Computed values

a mean-field microkinetic model on optB88-vdW//rev-vdW-DF2 (worse than guessing on published processes) predicts that thermal ALD of WSi2 on Si-terminated tetragonal WSi2(112) using W(C6H6)2 and then SiH3Cl (doses: 10 Pa for 2 s then 100 Pa for 10 s, with 5 s purges) (remark: this model missed its lab check; the model has no sink for the precursor's carbon, so any that stays limits growth; some by-products' volatility is assumed; saturation is unsure, as dense layers rebuild the surface; no growth of WSi2, with solid SiC favoured; that may be false, as this functional puts deposition too far uphill) has a net growth per cycle of silicon at a deposition temperature of 300 °C of 0.00 atoms/nm², a net growth per cycle of tungsten at a deposition temperature of 300 °C of 0.00 atoms/nm², a net growth per cycle of silicon at a deposition temperature of 400 °C of 0.00 atoms/nm² and a net growth per cycle of tungsten at a deposition temperature of 400 °C of 0.00 atoms/nm².
r2SCAN on r2SCAN+rVV10 geometries gives a Ru atom (in C10H9Ru; bonded to 10 C) of the adsorbed product of the step RuCp2 → C10H9Ru* + H* (RuCp2 dissociates at a C-H bond of a ring) on adsorbate-free Ru (0001) facet (adsorbate coverage of 0.99 per nm²) (remark: the product may have lower forms) a Ru Bader charge (ground state) of 0.65 e, a Bader atomic charge q(Ru) in the core-hole final state, hole charge counted of 0.38 e and a change in adsorbate Bader electron population from the ground state to the core-hole state (overestimates electron transfer) of 0.71.
DD-PBE0 on r2SCAN geometries gives lithium interstitial in amorphous Zr2Al2O7 (EF = Eg/2 above the VBM) (remark: not checked against measurements; a learned potential made the glass) an equilibrium charge state of 1 e.
rev-vdW-DF2 gives a single Hf-for-Ir substitution 0.8 Å under the terminating Si plane of IrSi(011) (axes chosen so that b < a < c) (remark: this method missed its lab check on pure metals; reference state: a whole plane shifted sideways, so it may depend on the slab's size) a segregation energy relative to the equivalent site 3.5 Å below the surface (negative if this site is favored) of 0.16 eV.
DFT-r2SCAN gives chlorine hopping between interstitial positions in ZrN (No. 225) (Cl on the N site with that atom kicked out in the ground state, at the highest saddle point for 3D diffusion, where Cl has 4 Zr and 4 N neighbors and host N is off-lattice) (remark: rough, from a coarse k-mesh) a relaxation volume ΔV_rel of 27.3 Å3.
HSE06 (relaxed in HSE06) gives the fluorine-on-oxygen substitutional defect in amorphous indium-gallium-zinc oxide (In:Ga:Zn molar ratio of 1:1:4) (former O site (4 × Zn, originally 1.94, 1.99, 2.01, 2.02 Å), EF at CB edge, vs. 1/2 F2 and 1/2 O2) (remark: a learned potential made the glass; not checked against measurements; one site in one model; may include the glass's own relaxation; in a larger cell the conduction band may take its electrons) a formation energy in charge state -1 of 0.69 eV.
DFT-r2SCAN gives a Ga atom (bonded to 4 O; 3.93 Å from the defect) at an O vacancy (charge +2; the missing O was bonded to 2 In and 1 Ga; nearest metals Ga at 2.4 Å, In at 2.6 Å, Ga at 3.2 Å, In at 3.3 Å and Zn at 3.4 Å) in amorphous mixed oxide of indium, gallium and zinc in the atomic proportions 3:1:2 (remark: not checked against measurements; a learned potential made the glass; without the cell's charged background, about 0.2 eV higher per unit of positive charge; with the core hole its sign may differ) a Ga 1s binding energy shift without final-state effects, relative to the Ga average in the defect-free film of -0.15 eV and an initial-state ΔBE(Ga 1s) vs. the same atom without the defect of 0.03 eV.
r2SCAN ΔSCF on r2SCAN+rVV10 geometries predicts that a surface Si atom (bonded to 3 Si, and to O of the adsorbate; level with the adsorbate-free surface's top heavy atom) beside reacted acetic acid (turned into C2H5O2 (with H from the slab, on Si)) on H–Si(111) (one Si–H bond per top-layer atom) (adsorbate coverage of 0.87 per nm²) (remark: other products may be lower) has a Si 2p3/2 core-level binding energy (CLBE, from the surface's pre-adsorption vacuum level, aligned to one measured peak) of 104.77 eV, a binding energy offset of the silicon 2p3/2 photoemission peak from the substrate's own peak of 0.78 eV, an initial-state Si 2p3/2 chemical shift referenced to the substrate signal of 0.44 eV and a screening component of the substrate-referenced silicon 2p3/2 binding-energy shift of 0.34 eV.